DFT results

Hf0.5Zr0.5O2 (Pca2₁) doped with Ti at 6.25% of the cation sublattice, -1% biaxial strain relative to the polar phase's (001) plane, lowest-energy orientation for this phase, one Hf15Zr15Ti2O64 SQS cell
functional: r²SCAN+rVV10
effective coordination number of Ti: 6.2
mean bond length of Ti: 2.022 Å
effective coordination number of Hf: 6.8
mean bond length of Hf: 2.123 Å
effective coordination number of Zr: 6.8
mean bond length of Zr: 2.135 Å

rutile TiO2 with 1 Mg for Ti and 1 O vacancy in 8 formula units, lowest arrangement found, (001) film at +2% biaxial strain, space group Cm
functional: r²SCAN+rVV10
remark: not checked against measurements
effective coordination number of Ti: 5.3
largest displacement of Ti from its ideal site: 0.42 Å
largest displacement of O from its ideal site: 0.18 Å

Ba-doped rutile TiO2 with 1 Ba replacing Ti and 1 O vacancy per 12 formula units, lowest-energy configuration found, zero stress, space group P1
functional: r²SCAN+rVV10
remark: not checked against measurements; the rutile cell is probably only metastable; the rutile cell is partly reconstructed; the rutile cell can't hold a distortion that may lower it
effective coordination number of Ti: 5.1
largest displacement of Ti from its ideal site: 0.54 Å
largest displacement of O from its ideal site: 0.28 Å

Ti-doped m-HfO2 (P21/c), 6.25 cat% Ti, -1% biaxial strain relative to the polar phase's (111) plane, lowest-energy orientation for this phase, one Hf30Ti2O64 SQS cell
functional: r²SCAN+rVV10
remark: the monoclinic phase is strongly distorted
effective coordination number of Ti: 5.3
mean bond length of Ti: 1.959 Å
effective coordination number of Hf: 6.3
mean bond length of Hf: 2.109 Å
effective coordination number of O: 3.2
mean bond length of O: 2.102 Å

rutile-phase TiO2 doped substitutionally with 1 Al in place of Ti and interstitially with 1 H per 8 formula units, most energetically favorable configuration examined, (110) film with -2% biaxial misfit strain, symmetry P1
functional: r²SCAN+rVV10
remark: not checked against measurements
effective coordination number of Ti: 5.6
largest displacement of Ti from its ideal site: 0.26 Å
largest displacement of O from its ideal site: 0.23 Å
mean bond length of H: 0.983 Å
shortest bond of H: 0.983 Å
effective coordination number of H: 1

Ti-doped m-HfO2 (P21/c), 9.38 cat% Ti, 0 GPa, Hf29Ti3O64 quasirandom supercell, single configuration
functional: r²SCAN+rVV10
effective coordination number of Ti: 5.8
mean bond length of Ti: 2.010 Å
effective coordination number of Hf: 6.7
mean bond length of Hf: 2.122 Å
effective coordination number of O: 3.4
mean bond length of O: 2.112 Å

rutile TiO2 with 2 Al for Ti and 1 O vacancy in 8 formula units, lowest arrangement found, (100) film clamped to the lattice of RuO2, space group P1
functional: r²SCAN+rVV10
remark: not checked against measurements; functionals give different space groups
effective coordination number of Ti: 5.1
largest displacement of Ti from its ideal site: 0.43 Å
largest displacement of O from its ideal site: 0.28 Å

RP-phase Sr2TiO4, (001) film at +3% biaxial strain, space group Fmm2
functional: r²SCAN+rVV10
remark: not checked against measurements; functionals give different space groups
effective coordination number of Ti: 5.8
largest displacement of Ti from its ideal site: 0.11 Å
largest displacement of O from its ideal site: 0.05 Å